compound, space group, case, method, remark, result, expt.
silicon carbide (100), #12, 14.9 Å thick film, PET-OMat-S (machine-learned potential), -, specific surface energy 1.41 J/m2, "SiC (hexagonal, P63mc): mean surface energy = 3 J/m²"
HfVN2, P-6m2, "(11-20) surface, 7.3 Å film", r2SCAN, -, density of states within about 0.2 eV of the Fermi energy 0.519 states/eV per atom, -
MoNbSSe3, #156, "substitutional I impurity at the Se site (site 1 of 3), sublattice concentration 1/12", optB88-vdW, -, density of states within about 0.4 eV of the Fermi energy 0.465 states/eV per atom, -
CdI2-type magnesium iodide, -, "2D sheet, 4-layer slab", r2SCAN+D3(BJ), -, E_vac − E_CBM 2.48 eV, -
Al3P2As (11-20), #156, 9.8 Å thick film, HSE06, -, computed electronic band gap 1.55 eV, -
Al2Sc2YN5, #160, "substitutional Hf impurity at the Sc site (site 2 of 2), sublattice concentration 1/8", r2SCAN, -, cell parameter a 3.120 Å; unit-cell edge length c 38.32 Å; mean dopant–neighbour distance over the 6 closest atoms 2.199 Å; change in average atomic volume -0.180 %, -
CuNiSe2S2, #10, -, LDA, -, density of states within about 0.2 eV of the Fermi energy 0.548 states/eV per atom, -
GaCuSSe (11-20), #156, 7.9 Å thick film, PBE, -, ⟨dNN⟩ 2.333 Å; film thickness (nucleus to nucleus) 6.900 Å; minimum nearest-neighbour distance 2.283 Å, -
NbTiSi4, #22, -, PBE, -, cell parameter a 4.818 Å; lattice constant b 8.331 Å; unit-cell edge length c 8.638 Å, -
GeSSe, -, 2D sheet, PBEsol, -, cell parameter a 3.479 Å; ⟨dNN⟩ 2.464 Å; thickness excluding van der Waals radii 2.904 Å; mean Ge–neighbor distance (6 nearest neighbors) 2.479 Å, -
MoWN2, #156, "substitutional S impurity at the N site (site 3 of 4), sublattice concentration 1/16", r2SCAN+D3(BJ)-ATM, -, substitution energy 1.97 eV, -
aluminum arsenide, #119, biaxially strained by +1.5% in the (001) plane, PBE, -, cell parameter a 4.114 Å; unit-cell edge length c 5.658 Å, -
3R-molybdenum ditelluride, -, "2D sheet, 2-layer slab", rev-vdW-DF2, -, cleavage energy 0.37 J/m2, -
MgZn5O6, P31m, -, PBE, -, softest optical mode frequency at q = 0 (negative if unstable) 97.25 cm⁻¹, -
AgAsO2 (001), #5, 12.6 Å thick film, PBE, -, computed smallest direct gap 2.378 eV, -
rhombohedral tungsten disulphide, -, "2D sheet, 2-layer slab", LDA, doubtful, E_vac − E_CBM 4.11 eV, -
LiAgNb2N3F3, C2, -, PBEsol, doubtful: the cell and its end members may not have kept one structure, formation energy referenced to the C2 phases of Li2Nb2N3F3 and Ag2Nb2N3F3 -18.77 meV per atom, -
GaAgCa2 (010), #38, 6.1 Å thick film, PBE, -, workfunction 2.39 eV, -
Zn2Mg2BaSi3, #115, "substitutional Y impurity at the Ba site, sublattice concentration 1/4", PBEsol, -, cell parameter a 4.405 Å; unit-cell edge length c 8.129 Å; mean dopant–neighbour distance over the 16 closest atoms 3.328 Å; change in average atomic volume -2.459 %, -
ZnGaPS, R3m, "(11-20) surface, 7.6 Å film", PBE, -, E_vac − E_CBM 3.70 eV, -
Ga3Te4, #141, "substitutional Ge impurity at the Ga site (6-fold site), sublattice concentration 1/12", PET-MAD-S 1.6 (machine-learned potential), -, substitution energy 0.59 eV, -
TiVSi4, P2/c, "(010) surface, 16.9 Å film", PBE, -, ⟨dNN⟩ 2.507 Å; film thickness (nucleus to nucleus) 14.90 Å; minimum nearest-neighbour distance 2.476 Å, -
Mg2CdZn2S5, R3m, -, r2SCAN+SOC, -, computed smallest direct gap 2.336 eV, -
TiMg2SiO6, #8, -, MACE-MPA-0 (machine-learned potential), -, bulk modulus B0 152 GPa, -